When Hf2ZrNi4Si4 (space group #71) is calculated with r2SCAN, the volume is 13.9 Å³ per atom.
When Bi3AsSe2 (space group #15) is calculated with r2SCAN, the volume is 27.8 Å³ per atom.
We ran r2SCAN on TlAt (space group #225) and found that its volume is 45.9 Å³ per atom.
We ran r2SCAN+D3(BJ)-ATM on Mo2C (space group Pnnm) and found that its volume is 12.3 Å³ per atom.
We ran PBEsol on InGa3P3Sb (space group #6) and found that its volume is 23.4 Å³ per atom.
We ran r2SCAN on Li2SiGe3As6 (space group #1) and found that its volume is 22.6 Å³ per atom.
We ran r2SCAN+rVV10 on CoPt2Ni2Si4 (space group P3m1) and found that its volume is 13.7 Å³ per atom.
When CaSnTeO6 (space group P312) is calculated with HSE06, the volume is 13.5 Å³ per atom.
When Cd4Au4In3Sn (space group P-43m) is calculated with PBEsol, the volume is 22.7 Å³ per atom.
When Mg3InO (space group #221) is calculated with mBEEF, the volume is 16.4 Å³ per atom.
When CrPd8 (space group #139) is calculated with PBEsol (remark: not the ground state), the volume is 14.3 Å³ per atom.
When Eu2PtCuAl4 (space group #6) is calculated with PBEsol, the volume is 19.6 Å³ per atom.
We ran r2SCAN on CaPb2SnTe3S (space group Pm) and found that its volume is 32.3 Å³ per atom.
When Fe4Co3Pd (space group #141) is calculated with EAM (force field), the volume is 11.8 Å³ per atom.
When Ir7Al (space group #71) is calculated with PBEsol, the volume is 14.0 Å³ per atom.
When Rb2MgCrH6 (space group #164) is calculated with PBEsol, the volume is 15.6 Å³ per atom.